DFT results

r²SCAN+rVV10 run on Sr(OH)2·H2O (Cm, No. 8) finished: enthalpy of formation = -1.6 eV per atom; vs experiment: Sr(OH)2(H2O) (Pmc21): formation enthalpy -302.3 kcal/mol (298 K)